rev-vdW-DF2 on r²SCAN+rVV10 geometries run on amorphous HfO2 network, reaction Hf-O + H2S → Hf-SH + H-O of one molecule with one Hf-O bond, minimum over the sampled bonds of this type (remark: the same calculation in r2SCAN+rVV10 missed its lab check on reaction energies; a learned potential made the glass; the search is unsure in glasses with a metal; the attacked bond doesn't fully break) finished: reaction energy (from the free gas and the empty glass, negative if favourable) = 0.22 eV
transition-state theory with Eckart tunneling on r²SCAN-D4//ωB97X-D3(BJ) run on gas-phase protolysis Rh(EtCp)(CO)2 + CH3CH2OH → Rh(CH3CH2O)(CO)2 + EtCpH, EtCpH: 1-ethylcyclopentadiene (remark: the same calculation in ωB97M-V missed its lab check on rates) finished: log10 of the rate constant in cm³ molecule⁻¹ s⁻¹ (100 °C, high-pressure limit) = -28.5, log10 of the rate constant in cm³ molecule⁻¹ s⁻¹ (200 °C, high-pressure limit) = -24.4, log10 of the rate constant in cm³ molecule⁻¹ s⁻¹ (300 °C, high-pressure limit) = -22.3, log10 of the rate constant in cm³ molecule⁻¹ s⁻¹ (400 °C, high-pressure limit) = -21.2
r²SCAN ΔSCF on r²SCAN+rVV10 geometries run on uncovered (111) face of iridium, C atom (in C8H24N4Ta; bonded to 3 H and N; one of 8 alike) of the adsorbed product of the step Ta(NMe2)5 → Ta(NMe2)4* + NMe2*, adsorbed at an areal density of 0.98/nm² (remark: not checked against measurements; the product may have lower forms) finished: core-level C 1s binding-energy shift (relative to C bonded to 3 H and N in gaseous Ta(NMe2)5, after adding the adsorbate-free surface's work function) = -0.20 eV, initial-state part of the C 1s shift (relative to C bonded to 3 H and N in gaseous Ta(NMe2)5, after adding the adsorbate-free surface's work function) = 2.00 eV, final-state (screening) part of the C 1s shift (relative to C bonded to 3 H and N in gaseous Ta(NMe2)5, after adding the adsorbate-free surface's work function) = -2.20 eV
rev-vdW-DF2//r²SCAN+rVV10 run on (101) α-cristobalite SiO2 bearing 4.9 NH2 groups per nm², etch step (*O)3Si(NH2) + HF(g) → (*O)2SiF(NH2) + *OH (HF breaking the Si-O back bond), A_cell = 1.63 nm² (remark: r2SCAN+rVV10 missed its lab check on barriers; a higher saddle may lie on the way; the saddle covers only a later part of the step; the saddle covers only part of the step; the surface is metastable, as it has a lower form) finished: reverse barrier = 0.50 eV
harmonic transition-state theory on r²SCAN+rVV10//rev-vdW-DF2 run on the reaction CH3CH2OH* → CH2CH2OH* + H* on Mo(110) precovered with 5.3 I per nm², 1.12 nm² cell (remark: the same calculation in rev-vdW-DF2 missed its lab check on clean surfaces' barriers; the barrier may be too high, as the path starts above the reactants' lowest state) finished: log10 of the backward rate constant in s⁻¹ (300 °C, per site at unit coverages) = 3.2, log10 of the reaction probability per collision from the gas (300 °C, if the layer doesn't block it) = -6.6
harmonic transition-state theory on RPBE//rev-vdW-DF2 run on reaction NiCp(NO)* → Ni(cyclo[CCHCHCHCH])(NO)* + H* on Ni-terminated δ-Ni2Si(100) (axes b < a < c) (remark: an adsorbate's ring lies on the surface, and has nearly left its metal) finished: log10 of the forward rate constant in s⁻¹ (200 °C) = 2.5, log10 of the forward rate constant in s⁻¹ (300 °C) = 4.4, log10 of the forward rate constant in s⁻¹ (400 °C) = 5.8, log10 of the backward rate constant in s⁻¹ (300 °C, per site at unit coverages) = 9.7
DD-PBE0 on HSE06 geometries run on β-Ga2O3 (C2/m), Ca on Ga's site next to Li on Ga's site, charge 0, spin 1/2, on the Ga site with 4 O at a mean 1.84 Å and the Ga site with 6 O at a mean 2.00 Å, about C1 symmetry, nucleus: Ga with 6 O at 1.92 to 2.18 Å, 2.18 Å from the atom with the most spin finished: quadrupole coupling eQVzz/h of ⁶⁹Ga = 19.1 MHz, net spin on the atom (in its Voronoi cell) = -0.001 electrons
r2SCAN run on excess oxygen atom in a-TaB2, lowest-energy site, averaged over cells (remark: a most stable site has a host atom moved to another place, and a lower one may have been missed; a learned potential made the glass) finished: distance from O to the nearest host atom = 1.47 Å, coordination number of O = 4
optB86b-vdW on r²SCAN geometries run on vanadium mononitride (VN) (P-6m2), Ca_V defect (remark: not checked against measurements; a structure wasn't relaxed in its final electronic state) finished: solution energy (against bulk Ca and bulk V) = 4.68 eV
ωB97M-V/C-PCM//B3LYP-D4 run on the aqueous oxidation of the Ge-Si bond of GeH(SiH3)(OH)-SiH3 (a cluster model of SiGe) by H2O2 with HCl, 3 further explicit waters, etchant at 1 mol/L, its parts already together, multistep oxidation (remark: this method missed its lab check) finished: Gibbs energy of the product complex relative to the separated reactants (25 °C) = -451.2 kJ/mol
PBE0-D3(BJ)//ωB97X-D3(BJ) run on bimolecular oxidative-addition reaction between Ir(CH2CHCH2)(CO)2(g) and H2O(g) producing IrH(CH2CHCH2)(OH)(CO)2(g) (remark: the same calculation in ωB97M-V missed its lab check on transition metals' reaction enthalpies) finished: reaction enthalpy at 298 K = 31.0 kJ/mol
LDA run on a bilayer of GaSe-type In2SeTe (Te-In-In-Se from the bottom) on GaSe-type In2SeTe (Se-In-In-Te from the bottom) in AbbA BccB stacking, sites lettered from the bottom, anions in capitals (remark: not checked against measurements) finished: interlayer spacing between the facing atomic planes = 3.136 Å, electrostatic potential step (vacuum above minus below) = -46.0 mV, interlayer shear mode of rigid layers = 13.8 cm-1, interlayer breathing mode of rigid layers = 23.0 cm-1, mean electrostatic potential at the upper layer's atoms minus the lower's = -47.0 mV